hexagonal Cs₂AgCrCl₆; r²SCAN; mass per unit volume: 3.79 g/cc; formation energy with respect to competing phases: -9 meV per atom; energy of cohesion: 3.27 eV atom⁻¹
Cu2PtS6 (Pnnm); r²SCAN; mass per unit volume: 5.63 g/cc; formation energy with respect to competing phases: 53 meV per atom; energy of cohesion: 3.69 eV atom⁻¹
HfO₂ (hafnia) (P4₂/nmc), nonmagnetic calculation; r²SCAN; mass per unit volume: 10.50 g/cc; energy of cohesion: 7.77 eV atom⁻¹; vs experiment: HfO2 (phase not stated): cohesive energy 7.815 eV per atom (heats of formation); HfO2 (tetragonal, P42/nmc): density 10 g/cm³
BaPbO₂ (Pmn2₁); rev-vdW-DF2; mass per unit volume: 7.94 g/cc; formation energy with respect to competing phases: 74 meV per atom
ordered PdSe₁.₅S₀.₅ (P2₁); r2SCAN+rVV10; mass per unit volume: 6.29 g/cc; formation energy with respect to competing phases: 15 meV per atom; energy of cohesion: 3.66 eV atom⁻¹
Sr₃Zn₂Al₂ (Immm); r²SCAN; mass per unit volume: 3.58 g/cc; formation energy with respect to competing phases: 55 meV per atom; energy of cohesion: 2.42 eV atom⁻¹; density of states at the Fermi level: 0.73 per eV per atom
cubic cesium lead tribromide; GGA-PBE; mass per unit volume: 4.45 g/cc; formation energy with respect to competing phases: 15 meV per atom; energy of cohesion: 2.87 eV atom⁻¹; vs experiment: CsPbBr3 (orthorhombic, Pnma): density 4.86 g/cm³
Rb₂LiVI₆ (C2/m); r2SCAN+rVV10; mass per unit volume: 4.40 g/cc; formation energy with respect to competing phases: 5 meV per atom; energy of cohesion: 2.93 eV atom⁻¹
RbCuFeF₇ (Pc); r2SCAN+U; mass per unit volume: 4.05 g/cc; formation energy with respect to competing phases: -5 meV per atom
CsCaCl₃ (cesium calcium chloride) (Cmcm); r2SCAN+rVV10; mass per unit volume: 3.06 g/cc; formation energy with respect to competing phases: 29 meV per atom; energy of cohesion: 4.05 eV atom⁻¹; vs experiment: CsCaCl3 (Pm-3m): density 2.9 g/cm³
NaTl₃F₆ (Fm-3m); r²SCAN; mass per unit volume: 7.38 g/cc; formation energy with respect to competing phases: -14 meV per atom; energy of cohesion: 3.47 eV atom⁻¹
Ra₂YPaO₆ (R-3); r²SCAN; mass per unit volume: 8.32 g/cc; energy of cohesion: 6.63 eV atom⁻¹
TlAuS₂ (C2/c); r²SCAN; mass per unit volume: 6.81 g/cc; formation energy with respect to competing phases: 63 meV per atom; energy of cohesion: 3.03 eV atom⁻¹
Cs₂Hg₃Se₄ (Ibam); r2SCAN+rVV10; mass per unit volume: 6.81 g/cc; formation energy with respect to competing phases: -36 meV per atom; energy of cohesion: 2.38 eV atom⁻¹; vs experiment: density 6.83 g/cm³ (orthorhombic, X-ray density)
GeAs4Te7 (P-3m1); vdW-DF-cx; mass per unit volume: 6.48 g/cc; formation energy with respect to competing phases: 0 meV per atom
fluorite-type PtGa2 (Fm-3m); r²SCAN; mass per unit volume: 10.63 g/cc; formation energy with respect to competing phases: -44 meV per atom; energy of cohesion: 4.42 eV atom⁻¹; density of states at the Fermi level: 0.36 per eV per atom